When Hf2InB (R-3m) is calculated with r2SCAN, the unscreened plasma energy of free electrons is 4.71 eV, the least unscreened plasma energy over polarisations is 3.33 eV, the lowest plasmon is 15.75 eV, the sunlight absorbed by an opaque piece is 47 %, the daylight through a 10 nm film is 26 % and the width of hyperbolic range is 0.00 eV.
When CsLiIrF6 (P312, trigonal) is calculated with r2SCAN, the electron mass (along c) is 29 m_e.
When CsAgBeF4 (P21/m, monoclinic) is calculated with HSE06, the calculated least direct gap is 5.05 eV and the calculated band gap with spin-orbit coupling is 4.60 eV.
When Ag2SnTeO6 (C2/m, monoclinic) is calculated with r²SCAN shifted to the HSE06 gap, the refractive index at 589 nm (along b) is 2.43, the refractive index at 589 nm (at 13° from c) is 2.59 and the refractive index at 589 nm (at 49° from a) is 2.71.
When K2BaPuO4 (P2/m, monoclinic) is calculated with r2SCAN, the energy above hull is 30 meV/atom, the cohesive energy is 4.87 eV/atom, the density is 5.84 g/cm³ and the formation energy with spin-orbit coupling is -2.593 eV/atom.
We ran r²SCAN+U on Ag5Cu3F12 (P-62m, hexagonal) and found that its resistivity times mean free path along worst axis is 416 ×10⁻¹⁶ Ω m² and its spin polarisation of current is -99 %.
When La2Au3Sn6 (I4mm, tetragonal) is calculated with r2SCAN, the states at Fermi level with spin-orbit coupling is 0.43 per eV per atom.
We ran r²SCAN+rVV10 shifted to the HSE06 gap on DyErAg2Te4 (Cmm2, orthorhombic) and found that its refractive index at long wavelengths is 3.09, its electronic permittivity is 9.54, its refractive index at 589 nm is 3.76, its birefringence at long wavelengths is 0.087, its birefringence at 589 nm is 0.078 and its onset of direct absorption at 1 per μm is 1.92 eV.